1. amorphous multicomponent oxide with In, Ga and Zn cations in a mole ratio of 2:1:1, In atom (bonded to 7 O; 3.75 Å from the defect) at an O vacancy holding one H (charge -1; as H on metal; the missing O was bonded to 3 In and 1 Zn; nearest metals Zn at 1.7 Å, In at 1.9 Å, In at 2.0 Å, In at 2.4 Å and Ga at 3.7 Å): r2SCAN (remark: such values missed their lab check, which had only other elements; a learned potential made the glass; it may ionize in a larger cell; metals trap two of the electrons, and in HSE06 such forms are almost never as stable as charge +1) ¹¹⁵In nuclear quadrupole coupling constant (C_Q) -121 MHz, EFG tensor asymmetry 0.28
2. BN (space group F4̄3m), C-on-B substitution complexed with a Mg-on-B substitution, charge 0, atom: N with 1 C at 1.43 Å, 2 B at 1.55 Å and 1 Mg at 1.84 Å, 1.4 Å from the defect: r2SCAN ΔSCF (remark: such values missed their lab check) N 1s BE shift vs. pristine crystal -0.06 eV, initial-state N 1s binding-energy shift with respect to the pristine crystal -0.23 eV, final-state term of the N 1s CLS (referenced to the defect-free bulk) 0.17 eV
3. hydroxylated monoclinic HfO2(-111), with 2.3 terminal OH and 2.3 bridging OH per nm², band of the rock of CH2 bonded to C and Ga (3 modes per cell) at the reacting site after the step O-H* + GaEt3 → O-GaEt2* + C2H6, 1.3 nm² cell: rev-vdW-DF2 (remark: not checked against measurements; the product may have lower forms) out-of-plane IR intensity per cell 130 km/mol
4. MgAl₂O₄ spinel (space group Fd3̄m), interstitial Au: r2SCAN with HSE06 band edges (remark: a lower state may be missing; spin-orbit coupling matters here, and is left out; less sure for a partly filled d or f shell; the host's gap may be too narrow) ε(+1/+2) − Ev 1.76 eV, Ec − ε(+1/+2) 5.42 eV, ε(−1/+1) − Ev 5.47 eV, Ec − ε(−1/+1) 1.71 eV
5. the fourth intermediate in the aqueous cleavage of the Si-N bond of Si(CH3)(NH2)2-NHSiH3 (a cluster model of SiCN) by HF2⁻ with NH4⁺, 3 further explicit waters, etchant at 1 mol/L, its parts already together, associative path; at this point: adduct: B3LYP-D4/C-PCM length of the Si–N bond to the leaving group 1.975 Å
6. Pt (space group Fm3̄m), S bound to a monovacancy, exposed to H₂S and H₂ at 1 bar each, equilibrium vacancy population, compound formation suppressed: RPBE on rescaled r2SCAN geometries (remark: not checked against measurements; run without spin, though r2SCAN would give the crystal moments) log₁₀ solubility of S (S/host atomic ratio) at 100 °C -20.9, log₁₀ solubility of S (S/host atomic ratio) at 400 °C -12.3, log₁₀ solubility of S (S/host atomic ratio) at 800 °C -8.1
7. ordered Hf₀.₅Zr₀.₅O₂ (space group Pc), Fe-on-Hf substitution, total magnetic moment 5 μB for q = +1 and 6 μB for q = 0: HSE06 (remark: the same atoms are lower as another defect; the spin is unsure; the host also self-traps holes; such energies were too low in their lab check) vertical excitation energy from the VBM to the defect level, initial charge state +1 1.98 eV
8. regular Si-Si bond with added 2 H near the interface of SiO2 on relaxed Si0.25Ge0.75(001), in the Si₀.₂₅Ge₀.₇₅, 0.7 Å away from interface 2: HSE06 (remark: one site in one model; shallow levels aren't counted) stable charge state across the Si₀.₂₅Ge₀.₇₅ band gap 0.00 e
9. thermal ALD of Cu on Cu(111) from Cu(dmap)2, then Al(CH3)3, doses: 10 Pa for 2 s then 100 Pa for 10 s, with 5 s purges, dmap: 1-dimethylamino-2-propoxide: a mean-field microkinetic model on optB88-vdW//rev-vdW-DF2 (worse than guessing on published processes) (remark: this model missed its lab check; deposition by the precursor itself is probably false at low temperatures; the precursor already loosens a ligand as it lands; the model has no sink for the precursor's carbon, so any that stays limits growth; unlimited, CVD-like growth from an endless supply of gas) net Cu deposition per ALD cycle at 100 °C 88 atoms/nm², net Cu deposition per ALD cycle at 200 °C 8300 atoms/nm²
10. amorphous multicomponent oxide with In, Ga and Zn cations in a mole ratio of 2:1:2, 19 non-hydroxyl O atoms (those within 4 Å of the defect) at an O vacancy holding two H (charge +2; as one H on metal and a hydroxyl; the missing O was bonded to 2 In and 1 Zn; nearest metals In at 1.8 Å, Zn at 2.5 Å, Zn at 2.7 Å, In at 2.8 Å and Zn at 3.2 Å): r2SCAN (remark: not checked against measurements; a learned potential made the glass; the structure isn't a minimum in HSE06; includes a lasting rearrangement of the glass; without the cell's charged background, about 0.2 eV higher per unit of positive charge) mean initial-state O 1s core-level shift (CLS) in binding energy vs. the same atoms without the defect 0.01 eV
11. amorphous In-Zn-O with In:Zn = 1:3, In atom (bonded to 5 O; 3.54 Å from the defect) at an O vacancy with one H 3.0 Å away (charge -1; as H on metal; the missing O was bonded to 1 In and 3 Zn; the metals nearest to the vacant site are Zn at 1.4 Å, Zn at 1.5 Å, In at 2.1 Å, Zn at 2.5 Å and Zn at 3.2 Å): r2SCAN (remark: such values missed their lab check, which had only other elements; a learned potential made the glass; it may ionize in a larger cell; metals trap two of the electrons, and in HSE06 such forms are almost never as stable as charge +1) ¹¹⁵In nuclear quadrupole coupling constant (C_Q) -175 MHz, EFG tensor asymmetry 0.70
12. oxidative addition reaction Pt(CH₃)₂(CO) + CH₄ → PtH(CH₃)₃(CO) in the gas phase: ωB97X-D3(BJ) (remark: a species has a lower, rearranged form) 298 K reaction entropy at 1 bar -139.9 J/(mol K), reaction zero-point energy change ΔE_ZPE 3.8 kJ mol⁻¹